First-principles data

TiNbSi2 (No. 71), Hf-on-Nb substitution (Hf_Nb), 1 in 8 by PET-OMat-S (machine-learned potential) => substitution energy -0.03 eV
CuGaI4 (No. 82), Cd-on-Cu substitution (Cd_Cu), 1 in 5 by PET-OMat-S (machine-learned potential) (remark: doubtful: it relaxed to a cell whose proportions differ from the given one's by over 8%) => substitution energy -0.22 eV
WCrAl10 (No. 149), Ge-on-Al substitution (Ge_Al) (site 2 of 5), 1 in 30 by PBEsol (remark: doubtful: it includes the strain energy of another functional's geometry) => substitution energy 0.69 eV
PtAu4 (No. 166), Pb-on-Pt substitution (Pb_Pt), 1 in 7 by PBEsol (remark: doubtful) => substitution energy 0.26 eV
WTi3C4 (R-3m), Mg substituting for Ti (site 2 of 2), 1 in 12 by r2SCAN (remark: doubtful: it includes the strain energy of another functional's geometry) => substitution energy 3.81 eV
Al3PAsSb (P3m1), Se substituting for P, 1 in 4 by r2SCAN => substitution energy 0.61 eV
hcp elemental thallium, In on a lattice site (In_Tl), under -1% of biaxial strain in the (0001) plane, 1 in 36 by PBE => substitution energy 0.04 eV
Ba2HfZrO6 (No. 123), F-on-O substitution (F_O) (next to 2 Zr), 1 in 18 by r2SCAN (remark: doubtful: it includes the strain energy of another functional's geometry) => substitution energy 1.09 eV